Mn7Al2 (space group #164) / BEEF-vdW (remark: doubtful) / net moment: 0.25 μB/atom
In3S4 (space group #65), under uniaxial strain of -1% in the [010] direction / PET-MAD-S 1.6 (machine-learned potential) / energy relative to the unstrained cell: 0.773 meV/atom / uniaxial stress, positive in tension: -1.104 GPa
gahnite (ZnAl2O4) / r²SCANh / calculated smallest direct gap: 5.695 eV
B2Al3P5 (space group R3m) / PET-OMat-S (machine-learned potential) (remark: without LO-TO splitting) / top optical phonon: 706 cm-1
CoCuP (space group #216) / LDA / energy of formation: -0.30 eV/atom
Nb8Ni3Ru (space group #12) / HSE06 / density of states within about 0.4 eV of the Fermi level: 0.729 states/eV per atom
Ti2AlRuN4 (space group #187) / r²SCAN+D3(BJ)-ATM / density of states within about 0.2 eV of the Fermi level: 0.338 states/eV per atom
SnPt4S7Se3 (space group #156), at 1.5 GPa / rev-vdW-DF2 / density of states within about 0.4 eV of the Fermi level: 0.163 states/eV per atom